Crystal & Symmetry & lab value & Method & Result \\
\hline
ZnY2Ge & P2_1/m & - & BEEF-vdW & formation enthalpy -0.63 eV/atom \\
ScZnRbF6 & P4/nmm & - & r²SCAN & formation enthalpy -3.44 eV/atom \\
Na2LiBr3 & Cmc21 & - & GGA-PBE & shear modulus G 5.7 GPa; elastic modulus 15 GPa \\
ordoñezite (zinc antimonate) & - & density 6.75 g/cm³ (tetragonal, C4 type) & r²SCAN & ρ 6.60 g/cc; decomposition energy (negative if stable) -123 meV per atom; cohesive energy of the solid 4.23 eV/atom \\